Simulation summary

* Pt4Fe (space group I4/m): hybrid DFT (HSE06) bulk elastic modulus 238 GPa